Calculated properties

| compound | space group | case | theory | remark | result |
|---|---|---|---|---|---|
| FeCo3Ni3 | P63/m | - | HSE06 hybrid DFT | - | density of states within about 0.4 eV of the Fermi energy 0.439 states/eV per atom; spin polarisation in the vicinity of the Fermi level -50.06 %; maximum site-projected spin moment 3.267 μ_B |
| C4Ge3 | Cm, #8 | phosphorus replacing germanium (site 4 of 6), 1-in-18 replacement | GGA-PBEsol | - | density of states within about 0.4 eV of the Fermi energy 0.170 states/eV per atom |
| BaGaPt | P213, #198 | neutral gallium vacancy, 24 atoms per supercell | HSE06 hybrid DFT | - | density of states within about 0.4 eV of the Fermi energy 0.438 states/eV per atom |
| Ca3Cu7Ga2 | C2/m, #12 | germanium replacing gallium, 1-in-6 replacement | HSE06 hybrid DFT | - | density of states within about 0.4 eV of the Fermi energy 0.383 states/eV per atom |
| ordered In0.5Ga0.5S | I4/mcm, #140 | - | r2SCAN meta-GGA | - | density of states within about 0.4 eV of the Fermi energy 0.093 states/eV per atom |
| Au14InPd | Amm2, #38 | - | r2SCAN+D3(BJ)-ATM+SOC | - | density of states within about 0.4 eV of the Fermi energy 0.287 states/eV per atom |
| BaPtSi3 | I4mm, #107 | - | r2SCAN+rVV10 | - | density of states within about 0.4 eV of the Fermi energy 0.308 states/eV per atom |
| Cu2GaRuSc4 | R-3m, #166 | tin replacing gallium, 1-in-4 replacement | HSE06 hybrid DFT | - | density of states within about 0.4 eV of the Fermi energy 0.471 states/eV per atom |
| ordered AlAs0.5Sb0.5 | Cm, #8 | - | optB88-vdW | - | density of states within about 0.4 eV of the Fermi energy 0.308 states/eV per atom |
| CNOTi6 | P42nm, #102 | - | HSE06 hybrid DFT | - | density of states within about 0.4 eV of the Fermi energy 0.350 states/eV per atom |
| CoZn4Zr | Pmma, #51 | neutral zinc vacancy (next to 2 Co), 24 atoms per supercell | r2SCAN+rVV10 | - | density of states within about 0.4 eV of the Fermi energy 0.547 states/eV per atom |
| AgIn5 | P4/mmm | Cd substituting for In (site 3 of 3), 1 in 20 | GGA-PBEsol | - | density of states within about 0.4 eV of the Fermi energy 0.423 states/eV per atom |
| Ag2AsS3 | Cm, #8 | - | DFT-LDA | - | density of states within about 0.4 eV of the Fermi energy 0.396 states/eV per atom |
| Y4Si3 | I-43d | neutral O interstitial, 28-atom cell | BEEF-vdW | doubtful: the average over energy may be far from the value at the Fermi level itself, and can even change the other way | density of states within about 0.4 eV of the Fermi energy 0.391 states/eV per atom |
| Ti2ZnAl | P4/mmm | neutral Al-on-Zn antisite, 32-atom cell | GGA-PBEsol | - | density of states within about 0.4 eV of the Fermi energy 0.918 states/eV per atom |
| ordered InAs0.6Sb0.4 | C2/m, #12 | neutral antimony vacancy, 30 atoms per supercell | HSE06 hybrid DFT | - | density of states within about 0.4 eV of the Fermi energy 0.358 states/eV per atom |
| Ge4La2MnZn3 | P-4m2, #115 | - | HISS | - | density of states within about 0.4 eV of the Fermi energy 0.252 states/eV per atom; spin polarisation in the vicinity of the Fermi level -42.73 %; maximum site-projected spin moment 4.326 μ_B |
| La4Ni3Sb8 | Fmm2, #42 | gallium replacing antimony (site 3 of 3), 1-in-16 replacement | optB88-vdW | - | density of states within about 0.4 eV of the Fermi energy 0.538 states/eV per atom |
| AlTi2 | I4/mmm, #139 | - | GGA-PBEsol | - | density of states within about 0.4 eV of the Fermi energy 0.912 states/eV per atom |
| AgPd2Te4 | Fd-3m, #227 | bismuth replacing silver, 1-in-8 replacement | GGA-PBEsol | - | density of states within about 0.4 eV of the Fermi energy 0.557 states/eV per atom |
| InPd6Ti | P4/mmm, #123 | neutral indium-on-titanium antisite defect, 32 atoms per supercell | rMS-RPBEl | - | density of states within about 0.4 eV of the Fermi energy 0.591 states/eV per atom |
| Si8Ti5W3 | Pmm2, #25 | neutral titanium vacancy (site 3 of 3), 32 atoms per supercell | optB88-vdW | - | density of states within about 0.4 eV of the Fermi energy 0.591 states/eV per atom |
| LiMn3S4F2 | P-3m1 | Sn substituting for Mn (next to 3 F and 3 S), 1 in 9 | r2SCAN meta-GGA | - | density of states within about 0.4 eV of the Fermi energy 0.234 states/eV per atom; spin polarisation in the vicinity of the Fermi level 66.85 %; net spin magnetisation per cell 32.99 μ_B; maximum site-projected spin moment 4.403 μ_B |
| NbPt2 | Immm, #71 | gold replacing platinum, 1-in-18 replacement | r2SCAN meta-GGA | - | density of states within about 0.4 eV of the Fermi energy 0.527 states/eV per atom |
| HfSeTa | P4/nmm, #129 | niobium replacing tantalum, 1-in-8 replacement | rVV10 | - | density of states within about 0.4 eV of the Fermi energy 0.608 states/eV per atom |
| CCuNb2 MAX phase | - | manganese replacing niobium, 1-in-16 replacement | GGA-PBEsol | - | density of states within about 0.4 eV of the Fermi energy 0.641 states/eV per atom |
| La2O2Sn3Y4 | I4/mmm, #139 | neutral yttrium-on-tin antisite defect (8-fold site), 33 atoms per supercell | WC | doubtful: the average over energy may be far from the value at the Fermi level itself, and can even change the other way | density of states within about 0.4 eV of the Fermi energy 0.767 states/eV per atom |
| CaPt2SiZn | P4/nmm, #129 | neutral silicon vacancy, 30 atoms per supercell | r2SCAN meta-GGA | - | density of states within about 0.4 eV of the Fermi energy 0.412 states/eV per atom |
| IrRu5Ti6 | Immm, #71 | - | optPBE-vdW | - | density of states within about 0.4 eV of the Fermi energy 0.562 states/eV per atom |
| ordered Hf0.25Zr0.25Ti0.5Si2 | Pm, #6 | - | rev-vdW-DF2 | - | density of states within about 0.4 eV of the Fermi energy 0.282 states/eV per atom |
| TaCo3 | P63/mmc | - | DFT-LDA | - | density of states within about 0.4 eV of the Fermi energy 1.173 states/eV per atom |
| K3Nb2O9Zr | P-3m1, #164 | neutral native zirconium interstitial, 30 atoms per supercell | GGA-PBEsol | - | density of states within about 0.4 eV of the Fermi energy 0.226 states/eV per atom |